DFT results

## Sr2Zn3Ga5 (No. 115), point defect H_{i}^0, 30-atom host supercell
DFT-r2SCAN results
maximum atomic displacement in the host lattice: 0.164 Å

## Ta3Ru4Cu (No. 47), point defect V_{Cu}^0, 32-atom cell, μi = μi(pure element)
DFT-r2SCAN results
ΔEf: 1.69 eV

## BaAu2GaGe (No. 129), (100) surface, 6.9 Å thin film
DFT-r2SCAN results
⟨dNN⟩: 2.744 Å
extent of the slab's atomic coordinates along the surface normal: 4.954 Å
minimum distance between any two atoms: 2.520 Å

## Pd3Au2In2 (No. 166), point defect V_{In}^0, 28-atom host supercell
DFT-r2SCAN results
average DOS within approximately ±0.4 eV of the Fermi level: 0.369 states/eV per atom

## AlGeP (No. 156), point defect Sn_{Ge} (next to 1 Al and 3 Ge), substituted fraction x = 1/8
DD-r²SCANH results
calculated largest gap near EF: 1.054 eV
calculated ε(lowest unoccupied) − ε(highest occupied): 1.054 eV

## Mn5Ga6 (No. 71), (001) surface, 11.8 Å thin film
DFT-r2SCAN results
average DOS within approximately ±0.2 eV of the Fermi level: 0.506 states/eV per atom
near-EF spin polarization: -31.60 %
largest local spin magnetic moment μ_spin: 3.991 μB

## Mg3Zr (P63/mmc)
BEEF-vdW results
average DOS within approximately ±0.4 eV of the Fermi level: 0.676 states/eV per atom

## FeCoAu4 (No. 6)
DFT-r2SCAN results
volume per atom: 16.0 Å³ per atom

## In7FeSe8 (No. 8), distant pair
r²SCAN+rVV10 results
remark: doubtful: it includes the strain energy of another functional's geometry
pairwise interaction energy ΔE_int (positive = repulsive): -0.028 eV

## Ca2PdCuAl4 (No. 38), (010) surface, 8.3 Å thin film
DFT-PBEsol results
work function φ: 3.80 eV

## ScPtAgIn, (110) film, about 12 Å thick, with lithium in place of the outermost silver
DFT-HSE06 results
average DOS within approximately ±0.2 eV of the Fermi level: 0.395 states/eV per atom

## W5Mo7 (No. 10), point defect C_{i}^0, 24-atom host supercell
HSE12s results
average DOS within approximately ±0.4 eV of the Fermi level: 0.461 states/eV per atom

## Ni6AuAg3Sn2 (P3m1)
N12 results
calculated VBM–CBM gap: 0.00 eV

## Fe4CoSi (P4/mmm), (101) surface, 10.6 Å film
DFT-r2SCAN results
work function φ: 4.00 eV

## magnesium ferrite (No. 10), point defect Ti_{Fe}, substituted fraction x = 1/8
DFT-r2SCAN results
ΔE_sub: -4.06 eV

## Ta2Nb2CN3 (No. 164)
r²SCAN+SOC results
average DOS within approximately ±0.2 eV of the Fermi level: 0.371 states/eV per atom